Calculated properties

According to r2SCAN+U, FeSbF4 (C2/m) has a ∂E$_g$/∂p of -7.4 meV/GPa, a computed hydrostatic deformation potential of the gap (dE_g/dlnV) of 0.13 eV, a computed hydrostatic deformation potential of the lowest direct gap (dE/d ln V) of 0.13 eV, a logarithmic volume derivative of the magnetic moment of 0.03 and a modulus of hydrostatic compression of 17.2 GPa.
At the DFT (r2SCAN) level, Au$_5$Zn$_6$ (Immm) shows a volume-specific absorption cross-section σ$_{abs}$/V of a small sphere in H₂O (400–700 nm) of 18 μm²/μm³ and a volume-specific absorption cross-section σ$_{abs}$/V of a small sphere in H₂O (700–1350 nm) of 1.9 μm²/μm³.